Task: estimate the harmonic transition-state theory on optB88-vdW//rev-vdW-DF2 result for the reaction Rh(cod)(Cp)* + O* → Rh(cyclo[CH2CH2CHCHCH2CHCHCH])(Cp)* + OH* on Rh(211) precovered with 7.9 O per nm² (1.78 nm² cell, cod: 1,5-cyclooctadiene) (remark: the same calculation in rev-vdW-DF2 missed its lab check on clean surfaces' barriers; the surface itself rearranges; the layer rearranges into a higher form than its reference, and a lower one may exist; an adsorbate's ring lies on the surface, and has nearly left its metal; the barrier may be too high, as the path starts above the reactants' lowest state; may be too fast, as any rise to the separated fragments isn't counted).
Answer: base-10 logarithm of the per-site forward rate constant in s⁻¹ at 200 °C and unit coverages 5.5, base-10 logarithm of the per-site forward rate constant in s⁻¹ at 300 °C and unit coverages 7.2 and base-10 logarithm of the per-site forward rate constant in s⁻¹ at 400 °C and unit coverages 8.4